Task: estimate the HSE06 on r²SCAN geometries result for an O atom (neighbours Ga at 1.78 Å (which has 4 O), In at 1.97 Å (4 O); 2.92 Å from the defect) at an O vacancy (charge 0; the missing O was bonded to 2 In and 1 Ga; nearest metals In at 1.8 Å, Ga at 1.8 Å, In at 2.5 Å, Ga at 3.6 Å and Ga at 3.6 Å) in amorphous In-Ga oxide (In:Ga = 1:2) (remark: such values missed their lab check; a learned potential made the glass).
Answer: ¹⁷O QCC (C_Q) -7.74 MHz and electric field gradient asymmetry parameter 0.28

Q: What does r2SCAN meta-GGA give for an O atom (bonded to 2 Ga and 2 Zn; to 2 Ga and 1 Zn without the defect; 2.42 Å from the defect) at interstitial H (charge -1; as H on metal; nearest metals Ga at 1.7 Å, Zn at 1.7 Å, Ga at 2.4 Å, In at 2.9 Å and In at 2.9 Å) in amorphous In-Ga-Zn oxide (In:Ga:Zn = 3:2:1) (remark: such values missed their lab check; a learned potential made the glass; usually not the lowest form at this charge; the sign means little, as η is near 1)?
A: The ¹⁷O QCC (C_Q) is 3.89 MHz and the electric field gradient asymmetry parameter is 0.95.

Q: What does HSE06 on r²SCAN geometries give for an O atom (bonded to 5 In; 3.68 Å from the defect) at an O vacancy (charge +2; the missing O was bonded to 2 In and 2 Ga; nearest metals Ga at 2.0 Å, Ga at 2.1 Å, In at 2.4 Å, In at 2.5 Å and Ga at 3.2 Å) in amorphous In-Ga oxide (In:Ga = 1:1) (remark: such values missed their lab check; a learned potential made the glass)?
A: The ¹⁷O QCC (C_Q) is 2.51 MHz.

Task: estimate the r2SCAN meta-GGA result for an O atom (bonded to 2 In, 1 Ga and 1 Zn; to 3 In and 1 Ga without the defect; 2.16 Å from the defect) at an O vacancy with one H 3.6 Å away (charge -1; as H on metal; the missing O was bonded to 3 In and 1 Ga; the metals nearest to the vacant site are Zn at 1.5 Å, Ga at 1.6 Å, In at 2.5 Å, Zn at 2.8 Å and Zn at 3.5 Å) in amorphous oxide with a metal composition of In:Ga:Zn = 3:1:2 (remark: such values missed their lab check; a learned potential made the glass; it may ionize in a larger cell; metals trap two of the electrons, and in HSE06 such forms are almost never as stable as charge +1).
Answer: ¹⁷O QCC (C_Q) 3.54 MHz and electric field gradient asymmetry parameter 0.52